First-principles data

PBEsol+D3(BJ) gives the (100) surface of ε-Cu3Sn (Pmmn) (4.3 Å film) a work function of 4.60 eV.